First-principles data

With r2SCAN on r2SCAN+rVV10 geometries, we obtain for a C atom (bonded to 3 H and Si; one of 3 alike) of intact adsorbed SiMe3(OH) on hydroxylated monoclinic HfO2(-111), with 2.3 terminal OH and 2.3 bridging OH per nm² (coverage 0.76 per nm²) a Bader atomic charge q(C) in the electronic ground state of -0.74 e, a final-state Bader charge of C, including the core-hole charge of -1.39 e, a ΔN_Bader of the adsorbate (core-hole state minus ground state, overestimates charge transfer) of 0.08 and a max–min spread in initial-state C 1s chemical shifts among like atoms of 0.15 eV.
Calculations on the B(Si)–Mg(Si) pair in low quartz (silicon(IV) oxide) (charge -1, atom: O with 1 O at 1.57 Å, 1 Si at 1.82 Å and 1 Mg at 1.92 Å, part of the defect) with r2SCAN ΔSCF (remark: such values missed their lab check; less sure, as charge may have moved towards the hole) yield a ΔBE(O 1s) vs. defect-free bulk of -0.78 eV and a screening contribution to the O 1s binding-energy shift with respect to the pristine crystal of -0.65 eV.